We ran PW91 on V2ZnAl (P4/mmm) (on the lattice of Mn2ZnAl) and found that its average DOS within approximately ±0.2 eV of the Fermi level is 0.643 states/eV per atom and its ⟨v_F⟩ is 3.244 10⁵ m/s. When rock-salt SnP is calculated with DFT-PBEsol, the average DOS within approximately ±0.2 eV of the Fermi level is 0.315 states/eV per atom, the ⟨v_F⟩ is 14.08 10⁵ m/s and the energy per atom referenced to the I4mm structure is -9.00 meV per atom. When a two-dimensional structure of TaMoS4 is calculated with DFT (LDA), the average DOS within approximately ±0.2 eV of the Fermi level is 0.446 states/eV per atom. We ran AM05 on WAlN2 (P3m1, no. 156) (ε_biax = +2.4% in the (0001) plane) and found that its average DOS within approximately ±0.2 eV of the Fermi level is 0.701 states/eV per atom, its ⟨v_F⟩ is 2.376 10⁵ m/s, its elastic strain energy is 16.68 meV per atom and its average in-plane normal stress (+ tensile, − compressive) is 9.867 GPa. We ran DFT-PBEsol on HfTi2V2N5 (Immm, no. 71) (sheared by +3% between the [100] and [001] axes) and found that its average DOS within approximately ±0.2 eV of the Fermi level is 0.619 states/eV per atom, its elastic strain energy is 5.915 meV per atom and its shear component of the stress tensor is 6.631 GPa. We ran DFT-PBEsol on TaZrC2 (R-3m) and found that its average DOS within approximately ±0.2 eV of the Fermi level is 0.257 states/eV per atom. We ran DFT (LDA) on HfMo3N4 (P-3m1, no. 164) and found that its average DOS within approximately ±0.2 eV of the Fermi level is 0.374 states/eV per atom. We ran rSCAN on LaPdInGa (Cmmm) and found that its average DOS within approximately ±0.2 eV of the Fermi level is 0.608 states/eV per atom. We ran DFT-r2SCAN on Cd2C (Fm-3m, no. 225) and found that its average DOS within approximately ±0.2 eV of the Fermi level is 0.098 states/eV per atom, its Hill shear modulus is 38.74 GPa, its Young's modulus E in the Hill approximation is 102.6 GPa, its C11 is 193.6 GPa, its C12 is 49.11 GPa and its C44 is 24.85 GPa. We ran rev-vdW-DF2 on SnCdO2 (P4/nmm, no. 129) and found that its average DOS within approximately ±0.2 eV of the Fermi level is 0.187 states/eV per atom. We ran DFT-r2SCAN on Zr2MoRu3Si3 (Amm2, no. 38) (+1% uniaxial deformation along [100]) and found that its average DOS within approximately ±0.2 eV of the Fermi level is 0.541 states/eV per atom, its elastic strain energy is 0.665 meV per atom and its uniaxial tensile stress (negative in compression) is 1.342 GPa. We ran revPBE on Au2CuInSn (P3m1) (-1.5% biaxial strain in the (11-20) plane) and found that its average DOS within approximately ±0.2 eV of the Fermi level is 0.300 states/eV per atom.